DFT results

Within rSCAN, LaYGa2O6 (P4/mmm) is found to have a direction-averaged hole mass mh (harmonic mean) of 0.884 m₀.

ZrTiO4 (P-4m2) was studied in DFT (PBEsol) (remark: doubtful), where its direction-averaged hole mass mh (harmonic mean) equals 1.540 m₀.